Calculated properties

rhodium silicide (RhSi) (P213), freestanding [110]-oriented nanowire, 1.16 nm in diameter,, 54 atoms/cell, cell formula Rh27Si27 | DFT (r2SCAN) | share of the bulk's bonds lost in the ideal cut (bonds of up to 2.98 Å) 22 % | share of undercoordinated atoms in the ideal cut 67 %
PtAl (P213), free-standing 0.61 nm diameter [110] nanowire, 14 atoms per repeat, as Al7Pt7 | DFT (r2SCAN) | share of the bulk's bonds lost in the ideal cut (bonds of up to 3.12 Å) 43 % | share of undercoordinated atoms in the ideal cut 100 %
titanium disilicide (TiSi2) (Fddd), freestanding [100]-oriented nanowire, 1.21 nm in diameter,, axes chosen so that a < b < c, 39-atom Ti13Si26 repeat unit | DFT (r2SCAN) | share of the bulk's bonds lost in the ideal cut (bonds of up to 3.06 Å) 19 % | share of undercoordinated atoms in the ideal cut 67 %
Au (Fm-3m), free-standing 1.32 nm diameter [100] nanowire, 32 atoms per repeat | DFT (r2SCAN) | share of the bulk's bonds lost in the ideal cut (bonds of up to 3.5 Å) 22 % | share of undercoordinated atoms in the ideal cut 62 %
cobalt monosilicide (CoSi) (P213), freestanding [100]-oriented nanowire, 0.43 nm in diameter,, 6 atoms/cell, cell formula Co3Si3 | DFT (r2SCAN) | share of the bulk's bonds lost in the ideal cut (bonds of up to 2.75 Å) 56 % | share of undercoordinated atoms in the ideal cut 100 %
zirconium nitride (ZrN) (Fm-3m), freestanding [110]-oriented nanowire, 0.81 nm in diameter,, 14 atoms/cell, cell formula Zr7N7 | DFT (r2SCAN) | share of the bulk's bonds lost in the ideal cut (bonds of up to 2.75 Å) 26 % | share of undercoordinated atoms in the ideal cut 79 %
osmium (Os) (P63/mmc), freestanding [10-10]-oriented nanowire, 0.55 nm in diameter,, periodic cell containing 8 atoms | DFT (r2SCAN) | share of the bulk's bonds lost in the ideal cut (bonds of up to 3.21 Å) 46 % | share of undercoordinated atoms in the ideal cut 100 %
cobalt aluminide (CoAl) (Pm-3m), freestanding [100]-oriented nanowire, 1.27 nm in diameter,, 32 atoms/cell, cell formula Al16Co16 | DFT (PBEsol) | share of the bulk's bonds lost in the ideal cut (bonds of up to 2.93 Å) 19 % | share of undercoordinated atoms in the ideal cut 62 %